Calculated properties

A surface Ru atom (bonded to 9 Ru, and to C of the adsorbate; level with the adsorbate-free surface's top heavy atom) beside the adsorbed product of the step aniline → NHPh* + H* (aniline dissociates at a bond to H) on clean Ru(0001) surface (0.99 nm⁻² coverage) was studied in r²SCAN on r²SCAN+rVV10 geometries (remark: the product may have lower forms), where its Bader effective charge of ruthenium in the ground state equals 0.10 e and its Q_Bader of Ru (final state, incl. core-hole charge) equals -0.20 e.